Simulation summary

thermal ALD of CoSi2 on Si-terminated CoSi2(111) using Co(CH2CHCH2)(CO)3 and then SiH3Cl, doses: 10 Pa for 2 s then 100 Pa for 10 s, with 5 s purges by a mean-field microkinetic model on r²SCAN+rVV10//rev-vdW-DF2 (worse than guessing on published processes) (remark: this model missed its lab check; growth from the precursor alone may be false; the model has no sink for the precursor's carbon, so any that stays limits growth; some by-products' volatility is assumed; saturation is unsure, as dense layers rebuild the surface; no growth of CoSi2, with solid SiC favoured; that may be false, as this functional puts deposition too far uphill; may be a numerical spike; a gap in growth may be false, as a full layer can jam in the model) -> net growth per cycle (GPC) of Co at 300 °C 0.12 atoms/nm², net growth per cycle (GPC) of Si at 300 °C 0.24 atoms/nm²
Co(tmeda)Cl2/SiH4/H2 thermal ALD process for CoSi on Co/Si-terminated CoSi(100), doses: 10 Pa for 2 s then 100 Pa for 10 s then 100 Pa for 10 s, with 5 s purges, tmeda: tetramethylethylenediamine by a mean-field microkinetic model on RPBE//rev-vdW-DF2 (worse than guessing on published processes) (remark: this model missed its lab check; growth from the precursor alone may be false; the precursor already loosens a ligand as it lands; the model has no sink for the precursor's carbon, so any that stays limits growth; some by-products' volatility is assumed; self-limited growth, off the film's composition; the amount may depend on the film's assumed reach) -> net growth per cycle (GPC) of Co at 200 °C 12 atoms/nm², net growth per cycle (GPC) of Si at 200 °C 25 atoms/nm², net growth per cycle (GPC) of Co at 300 °C 12 atoms/nm², net growth per cycle (GPC) of Si at 300 °C 24 atoms/nm², net growth per cycle (GPC) of Co at 400 °C 16 atoms/nm², net growth per cycle (GPC) of Si at 400 °C 32 atoms/nm²